DFT results

amorphous InGaZnO4, reaction Zn-O + HCl → Zn-Cl + H-O of one molecule with one Zn-O bond, at one 1.92 Å bond picked for a low transition state, with the attacked Zn bonded to 4 O, and the leaving O to 2 Ga and 1 Zn at angles of 122° and 123° to the bond by r2SCAN+rVV10 (remark: a learned potential made the glass; the molecule falls apart with no barrier; the attacked bond doesn't fully break) -> theoretical gap of the cell at Γ (in the product) 1.49 eV
non-crystalline Ga<sub>2</sub>O<sub>3</sub>, reaction Ga-O + HCl → Ga-Cl + H-O of one molecule with one Ga-O bond, scission of a representative 1.84 Å bond, with 4 O around the attacked gallium and 3 Ga around the leaving oxygen, whose other bonds lie 114° and 114° from it by PBE0-D3(BJ) on r2SCAN+rVV10 geometries (remark: a learned potential made the glass) -> theoretical gap of the cell at Γ (before the molecule comes) 4.52 eV
a-Si:H (10% H, H<sub>12</sub>Si<sub>108</sub> cell), reaction Si-Si + H2S → Si-SH + H-Si of one molecule with one Si-Si bond, for a typical Si–Si bond of 2.41 Å, with 4 Si neighbors on the attacked atom and 4 on the leaving atom, whose other bonds make angles of 90°, 107° and 118° with this bond by PBE0-D3(BJ) on r2SCAN+rVV10 geometries (remark: a learned potential made the glass) -> theoretical gap of the cell at Γ (before the molecule comes) 2.44 eV, theoretical gap of the cell at Γ (with the molecule beside it, before it reacts) 2.45 eV, theoretical gap of the cell at Γ (at the transition state) 2.00 eV, theoretical gap of the cell at Γ (in the product) 2.45 eV
amorphous As2Se3, reaction As-Se + HF → As-F + H-Se of one molecule with one As-Se bond, at one 2.49 Å bond picked for a low transition state, with the attacked As bonded to 3 Se, and the leaving Se to 2 As at an angle of 90° to the bond by PBE0-D3(BJ) on r2SCAN+rVV10 geometries (remark: a learned potential made the glass) -> theoretical gap of the cell at Γ (before the molecule comes) 2.72 eV, theoretical gap of the cell at Γ (with the molecule beside it, before it reacts) 2.69 eV, theoretical gap of the cell at Γ (at the transition state) 2.62 eV, theoretical gap of the cell at Γ (in the product) 2.69 eV
Si<sub>32</sub>P<sub>4</sub>O<sub>74</sub> model of phosphosilicate glass with one phosphorus atom per eight silicon atoms, reaction P-O + CH3OH → P-OCH3 + H-O of one molecule with one P-O bond, at a single typical bond 1.56 Å long, where the attacked phosphorus has 4 P–O bonds and the leaving oxygen has 1 O–P and 1 O–Si bonds 144° apart by PBE0-D3(BJ) on r2SCAN+rVV10 geometries (remark: the glass is a bond-switching model) -> theoretical gap of the cell at Γ (before the molecule comes) 7.93 eV, theoretical gap of the cell at Γ (with the molecule beside it, before it reacts) 6.56 eV, theoretical gap of the cell at Γ (in the product) 7.88 eV
non-crystalline GeSe<sub>2</sub>, reaction Se-Se + H2S → Se-SH + H-Se of one molecule with one Se-Se bond, representative 2.35 Å Se–Se bond, attacked Se with 1 Se + 1 Ge neighbours, leaving Se with 1 Se + 1 Ge at 94° to the bond by r2SCAN+rVV10 (remark: a learned potential made the glass; the highest of 2 saddles; leaves out any barrier to the bond's final parting; a higher saddle may lie on the way) -> theoretical gap of the cell at Γ (at the transition state) 1.19 eV
amorphous TeO2, reaction Te-O + NH3 → Te-NH2 + H-O of one molecule with one Te-O bond, at one 1.99 Å bond picked as typical, with the attacked Te bonded to 4 O, and the leaving O to 2 Te at an angle of 126° to the bond by PBE0-D3(BJ) on r2SCAN+rVV10 geometries (remark: a learned potential made the glass) -> theoretical gap of the cell at Γ (before the molecule comes) 4.59 eV, theoretical gap of the cell at Γ (with the molecule beside it, before it reacts) 4.48 eV, theoretical gap of the cell at Γ (in the product) 4.61 eV
non-crystalline MgAl<sub>2</sub>O<sub>4</sub>, reaction Mg-O + HF → Mg-F + H-O of one molecule with one Mg-O bond, one 2.12 Å bond taken as a low-product site, its attacked Mg bound to 5 O and its leaving O bound to 1 Al and 3 Mg at 83°, 88° and 128° to the bond by PBE0-D3(BJ) on r2SCAN+rVV10 geometries (remark: a learned potential made the glass; the molecule falls apart with no barrier; the attacked bond doesn't fully break) -> theoretical gap of the cell at Γ (in the product) 6.19 eV
amorphous In2O3, reaction In-O + HBr → In-Br + H-O of one molecule with one In-O bond, at one 2.23 Å bond picked as typical, with the attacked In bonded to 6 O, and the leaving O to 4 In at angles of 101°, 103° and 114° to the bond by r2SCAN+rVV10 (remark: a learned potential made the glass) -> theoretical gap of the cell at Γ (before the molecule comes) 1.18 eV
non-crystalline GeO<sub>2</sub>, reaction Ge-O + NH3 → Ge-NH2 + H-O of one molecule with one Ge-O bond, one typical bond, r = 1.76 Å, attacked Ge (O at 1.76, 1.76, 1.76 and 1.77 Å), leaving O (2 Ge, 126° to the bond) by PBE0-D3(BJ) on r2SCAN+rVV10 geometries (remark: a learned potential made the glass) -> theoretical gap of the cell at Γ (before the molecule comes) 6.01 eV, theoretical gap of the cell at Γ (with the molecule beside it, before it reacts) 5.51 eV, theoretical gap of the cell at Γ (in the product) 5.54 eV
non-crystalline Hf<sub>2</sub>Si<sub>2</sub>O<sub>5</sub>N<sub>2</sub>, reaction Hf-O + HBr → Hf-Br + H-O of one molecule with one Hf-O bond, for one typical Hf–O bond of length 2.27 Å, Hf bound to 5 O and 2 N, departing O bound to 3 Hf, Hf–O–Hf angles of 101° and 106° to this bond by PBE0-D3(BJ) on r2SCAN+rVV10 geometries (remark: a learned potential made the glass; the molecule falls apart with no barrier; the attacked bond doesn't fully break) -> theoretical gap of the cell at Γ (in the product) 4.60 eV
amorphous Ta3N5, reaction Ta-N + NH3 → Ta-NH2 + H-N of one molecule with one Ta-N bond, at one 2.04 Å bond picked as typical, with the attacked Ta bonded to 6 N, and the leaving N to 4 Ta at angles of 99°, 112° and 127° to the bond by r2SCAN+rVV10 (remark: a learned potential made the glass) -> theoretical gap of the cell at Γ (before the molecule comes) 1.62 eV, theoretical gap of the cell at Γ (with the molecule beside it, before it reacts) 1.57 eV